Simulation summary

[PET-OMAD-S (machine-learned potential)] PbGe5SiC (Pmm2, No. 25): bulk modulus = 70 GPa
[GAM] CsCo2P2 (I4/mmm, No. 139): bulk modulus = 52 GPa
[DFT-PBEsol] Li2Sc2STe3 (C2, No. 5): bulk modulus = 28 GPa
[PET-OMAD-S (machine-learned potential)] InGaAl3N5 (Imm2, No. 44): bulk modulus = 177 GPa
[DFT-PBEsol] Cd5NiO6 (C2/m, No. 12): bulk modulus = 151 GPa
[DFT-PBEsol] HfRu2TiO8 (Cmm2, No. 35): bulk modulus = 257 GPa
[DFT-PBEsol] V6SiAs (Pm-3, No. 200): bulk modulus = 210 GPa
[DFT-r2SCAN] LiOsCl6 (P-1): bulk modulus = 18 GPa
[DFT-HSE06] Ta2BeNb3 (R-3m): bulk modulus = 181 GPa
[HSE12] YZrB4 (P6/mmm, No. 191): bulk modulus = 211 GPa
[optB88-vdW] Ba2CaH6 (Fm-3m): bulk modulus = 28 GPa
[DFT-PBEsol] Y2Ni2GeSi (P-6m2, No. 187): bulk modulus = 107 GPa
[DFT-PBEsol] Ba2ZnF6 (P-3m1): bulk modulus = 78 GPa
[PET-OMat-S+D3(BJ) (machine-learned potential)] GaPS2Se2 (C2, No. 5): bulk modulus = 32 GPa
[DFT-PBEsol] TiNb5 (Cmmm, No. 65): bulk modulus = 168 GPa
[SevenNet-0 (machine-learned potential)] Ti2CuB2 (P4/mbm): bulk modulus = 191 GPa
[DFT-r2SCAN] Sc2Se2Te (Immm, No. 71): bulk modulus = 47 GPa
[PET-MAD-S 1.6 (machine-learned potential)] V2Pd (Fmmm, No. 69) (remark: doubtful: it relaxed to a cell whose proportions differ from the given one's by over 8%): bulk modulus = 176 GPa
[DFT-HSE06] Ca2PtIn (P4/mmm, No. 123) (remark: doubtful: it relaxed to a cell whose proportions differ from the given one's by over 8%): bulk modulus = 42 GPa
[DFT-HSE06] RhCo3Al4 (P4/mmm, No. 123): bulk modulus = 207 GPa
[DFT (LDA)] AgHg2GaTe4 (I-42m): bulk modulus = 50 GPa
[DFT-PBEsol] V3Mo3Ge2Si (P-62m, No. 189): bulk modulus = 217 GPa
[DFT (LDA)] Ag2CdSiSe4 (I-42m, No. 121): bulk modulus = 66 GPa
[MACE-MPA-0 (machine-learned potential)] Ni3S (Cmcm) (remark: doubtful: it relaxed to a cell whose proportions differ from the given one's by over 8%): bulk modulus = 118 GPa